Calculated properties

1. oxidation of the Si–Si bond in the silicon cluster model Si(OH)3–SiH2F by aqueous peracetic acid, stepwise oxidative pathway, 1 M etchant, 3 added explicit waters: ωB97M-V/SMD//B3LYP-D4 (remark: this method missed its lab check; the change with temperature is unreliable; a lower path may exist) Gibbs energy of activation at 80 °C taken as the largest increase from the reactants or any preceding minimum 70.7 kJ mol⁻¹, log10 k (Eyring, per bond, k in s⁻¹, 80 °C, 1 M etchant) 2.4
2. cyclo[CH(SiH)CHCHCHCH]* → Cp(ads) + SiH* on the Co/Si-terminated (110) surface of CoSi2: RPBE//rev-vdW-DF2 (remark: not checked against measurements) reaction energy with each species adsorbed separately -0.63 eV
3. diniobium nitride (Nb2N) (P-31m, #162), vacancy-assisted chromium migration, replacing niobium, with a niobium-site vacancy as its partner: optB86b-vdW on r2SCAN geometries (remark: not checked against measurements; activation energies built on it missed their lab check) in-plane migration barrier, (001) plane 2.96 eV, upper limit on the migration energy for diffusion in all three dimensions 3.20 eV, maximum saddle-point energy of the dopant-moving jumps, with the lowest dopant–vacancy pair as zero 2.96 eV
4. a-InGaZnO (In:Ga:Zn = 3:2:1), O atom (bonded to 2 In and 1 Zn; to 3 In and 1 Zn without the defect; 3.96 Å from the defect) at an O vacancy holding one H (charge -1; as H on metal; the missing O was bonded to 2 In and 1 Ga; nearest metals Ga at 1.9 Å, In at 2.3 Å, In at 2.3 Å, In at 3.3 Å and In at 3.5 Å): r2SCAN meta-GGA (remark: such values missed their lab check; a learned potential made the glass; it may ionize in a larger cell; metals trap two of the electrons, and in HSE06 such forms are almost never as stable as charge +1) ¹⁷O NMR quadrupolar coupling parameter C_Q 4.77 MHz, electric field gradient asymmetry parameter 0.30
5. gas-phase ligand exchange between HfI4 and TiCl4 to form HfClI3 and TiCl3I: ωB97M-V//ωB97X-D3(BJ) (remark: not checked against measurements) enthalpy of reaction at 298 K -4.0 kJ mol⁻¹, ΔG_rxn (100 °C, 1 bar) -14.1 kJ mol⁻¹, ΔG_rxn (200 °C, 1 bar) -16.7 kJ mol⁻¹, ΔG_rxn (300 °C, 1 bar) -19.4 kJ mol⁻¹, ΔG_rxn (400 °C, 1 bar) -22.1 kJ mol⁻¹
6. second intermediate in the aqueous cleavage of the Si-O bond of Si(OH)F2-OSi(OH)3 (a cluster model of SiO2) by HF with H3PO4, 3 further explicit waters, etchant at 1 mol/L, its parts already together, associative path; at this point: adduct: B3LYP-D4/C-PCM Si-O bond distance (bond to the leaving group) 1.960 Å
7. 4H-SiC (P63mc), Mg on Si's site next to interstitial O, 4H polytype, charge 0, on the C site with 4 Si at 1.88 to 1.90 Å and the Si site with 4 C at 1.88 to 1.89 Å, atom: Mg with 1 O at 1.97 Å and 4 C at 2.03 to 2.41 Å, part of the defect: PBEsol ΔSCF on r2SCAN geometries (remark: such values missed their lab check, which had only other elements; the frozen core may make Mg's shifts 10 to 20% too large) Mg 2p BE shift referenced to the magnesium-on-silicon defect with charge -2 1.60 eV
8. OH-terminated α-cristobalite SiO2(101) with 4.9 OH nm⁻² as single silanols, reaction O-SiH(NMe2)2* + OH → O-SiH(NMe2)(OH)* + NMe2 (ligand's substitution by a radical; following O-H* + SiH(NMe2)3 → O-SiH(NMe2)2* + HNMe2; the grafted Si is bonded to one O of the surface), periodic cell with a 1.63 nm² cross section: HSE06-D3(BJ)//r2SCAN+rVV10 vacuum-aligned lowest empty level of the slab after reaction and purge of any gaseous product -0.99 eV
9. a-InGaZnO (In:Ga:Zn = 1:3:2), O atom (bonded to 1 In, 1 Ga and 1 Zn; 3.52 Å from the defect) at an O vacancy with one H 2.6 Å away (charge -1; as H on metal; the missing O was bonded to 1 Ga and 3 Zn; the metals nearest to the vacant site are Ga at 1.5 Å, Zn at 1.7 Å, Zn at 1.8 Å, Zn at 3.0 Å and Ga at 3.3 Å): LAK on r2SCAN geometries (remark: such values missed their lab check; a learned potential made the glass; metals trap two of the electrons, and in HSE06 such forms are almost never as stable as charge +1) ¹⁷O NMR quadrupolar coupling parameter C_Q 4.81 MHz
10. cubic scandium oxide (Ia-3, #206), vacancy-aluminum pair (v_O–Al_Sc), defect charge +2, C1 point symmetry: r2SCAN meta-GGA (remark: the structure may be metastable in r2SCAN) ⟨d(Al–O)⟩ over 3 O neighbors of the defect Al 1.872 Å, net integrated spin magnetization 0 μ_B
11. initially bare diamond(100), with symmetric dimers (2×1), after adsorbing 1.0 HF per nm², reaction HF(g) → HF(surface, split or whole), 1.01 nm² cell: rev-vdW-DF2//r2SCAN+rVV10 (remark: r2SCAN+rVV10 missed its lab check on metals; r2SCAN+rVV10's magnetism here may be an artefact) mean energy change of the reaction on going from zero to this coverage -3.06 eV
12. Ru(0001), with a quarter layer of O in hcp hollows (2×2), surface Ru atom (bonded to 9 Ru, and to O of the adsorbate; 1.1 Å below the adsorbate-free surface's top heavy atom; one of 2 alike) beside intact adsorbed Hf(OtBu)4, coverage 0.57 per nm²: r2SCAN+rVV10 (remark: a bond of the surface opens) shortest Ru-Ru bond distance 2.62 Å, max. Ru-Ru bond distance 2.78 Å, interatomic distance of the Ru-O bond (substrate to adsorbate) 2.33 Å
13. BN (F-43m), Mg on B's site, charge 0, spin 1/2, about C3v symmetry, nucleus: N with 4 B at 1.56 to 1.57 Å, 2.34 Å from the atom with the most spin, mean of 3 alike: r2SCAN on HSE06 geometries ¹⁴N nuclear quadrupole coupling constant 0.39 MHz, spin density integrated over the atom's Voronoi cell 0.058 electrons
14. isolated Mg adatom at the B-type step (triangular microfacet) on Pd(111): transition-state theory on PBEsol (remark: the same calculation in r2SCAN+rVV10 missed its lab check on barriers; the program warned about an electronic state) rate constant k(25 °C) per path for hops along the step's lower edge 1.7e+08 s⁻¹, rate constant k(100 °C) per path for hops along the step's lower edge 1.2e+09 s⁻¹, rate constant k(250 °C) per path for hops along the step's lower edge 1.1e+10 s⁻¹, rate constant k(400 °C) per path for hops along the step's lower edge 3.8e+10 s⁻¹
15. amorphous In-Ga oxide (In:Ga = 1:2), O atom (bonded to 1 In and 2 Ga; 2.38 Å from the defect) at an O vacancy (charge 0; the missing O was bonded to 3 Ga; nearest metals Ga at 1.5 Å, In at 2.2 Å, Ga at 2.8 Å, Ga at 2.9 Å and Ga at 3.4 Å): r2SCAN meta-GGA (remark: such values missed their lab check; a learned potential made the glass) ¹⁷O NMR quadrupolar coupling parameter C_Q 5.13 MHz, electric field gradient asymmetry parameter 0.40
16. bare monoclinic HfO2(001), Cl atom (bonded to 2 Hf of the surface) of reacted AlCl3 (split into AlCl2 (on Hf and O) and Cl (on Hf)), coverage 0.95 per nm²: r2SCAN on r2SCAN+rVV10 geometries (remark: the surface is metastable, as it has a lower form; other products may be lower) atoms-in-molecules (AIM) charge on Cl in the ground state -0.69 e, QTAIM charge of Cl in the presence of the core hole, including the hole's charge 0.04 e, Bader electrons gained by the adsorbate upon core-hole creation (overestimates the charge transfer) 0.23
17. bare hexagonal La2O3(0001), Hf atom (bonded to 4 Cl, and to O of the surface) of intact adsorbed HfCl4, coverage 0.83 per nm²: r2SCAN+rVV10 shortest Hf–Cl bond 2.37 Å, d_max(Hf–Cl) 2.54 Å, hafnium–oxygen bond distance to the surface 1.89 Å, height z (z = 0 at the top heavy atom of the adsorbate-free surface) 2.3 Å
18. rutile (titanium dioxide), titanium-site gallium: r2SCAN with HSE06 band edges (remark: the host's gap is unsure; the carriers probably lie mostly on the host's atoms; this method missed its lab check) E(-/+) - E_VBM 0.26 eV, E_CBM - E(-/+) 3.12 eV
19. GeS2 in non-crystalline form, reaction S-S + CH3OH → S-OCH3 + H-S of one molecule with one S-S bond, at one 2.06 Å bond picked for a low product, with the attacked S bonded to 1 S and 1 Ge, and the leaving S to 1 S and 1 Ge at an angle of 95° to the bond: r2SCAN+rVV10 (remark: a learned potential made the glass) computed zone-center band gap of the bare supercell before adding the molecule 1.73 eV, computed supercell band gap at Γ with the unreacted molecule nearby 1.80 eV, computed Γ–Γ gap of the periodic cell in the product configuration 1.81 eV
20. low-density a-InGaZnO4 model with ρ = 5.24 g·cm⁻³, O atom (bonded to 3 In and 1 Zn; 2.56 Å from the defect) at an O vacancy with one H 2.6 Å away (charge -1; as H on metal; the missing O was bonded to 2 In and 2 Zn; the metals nearest to the vacant site are In at 1.6 Å, In at 2.0 Å, Zn at 2.2 Å, Zn at 2.3 Å and Ga at 3.4 Å): HSE06 on r2SCAN geometries (remark: such values missed their lab check; a learned potential made the glass; metals trap two of the electrons, and in HSE06 such forms are almost never as stable as charge +1) ¹⁷O NMR quadrupolar coupling parameter C_Q 2.10 MHz
21. amorphous In-Ga-Zn oxide (In:Ga:Zn = 2:1:2), O atom (bonded to 2 In and 1 Zn; 3.21 Å from the defect) at an O vacancy (charge 0; the missing O was bonded to 2 In and 1 Ga; nearest metals In at 1.5 Å, In at 2.0 Å, Ga at 2.1 Å, Ga at 3.2 Å and Zn at 3.4 Å): HSE06 on r2SCAN geometries (remark: such values missed their lab check; a learned potential made the glass) ¹⁷O NMR quadrupolar coupling parameter C_Q 4.06 MHz
22. the gas-phase ligand exchange WO2Cl2 + SiH2Cl2 → WH(O)2Cl + SiHCl3: r2SCAN-D4//ωB97X-D3(BJ) (remark: not checked against measurements) enthalpy barrier at 298 K with respect to the free reactants on the singlet potential energy surface 97.7 kJ mol⁻¹
23. aqueous cleavage of the Si-Si bond of SiH(OSiH3)2-SiH3 (a cluster model of silicon's native oxide) by OH⁻ with N(CH3)4⁺, microsolvated by 3 additional H2O, c(preassociated etchant) = 1 mol/L, associative path: B3LYP-D4/C-PCM (remark: this method missed its lab check) Gibbs free energy rise ΔG (25 °C, between the two barrier-defining points of ωB97M-V) 37.4 kJ mol⁻¹
24. amorphous oxide of In and Ga in the atomic ratio 1:5, O atom (bonded to 3 Ga; 3.83 Å from the defect) at an O vacancy holding two H (charge +2; as one H on metal and a hydroxyl; the missing O was bonded to 3 Ga; nearest metals Ga at 1.9 Å, Ga at 2.2 Å, Ga at 2.3 Å, In at 3.5 Å and Ga at 3.7 Å): LAK on r2SCAN geometries (remark: such values missed their lab check; a learned potential made the glass) ¹⁷O NMR quadrupolar coupling parameter C_Q 5.16 MHz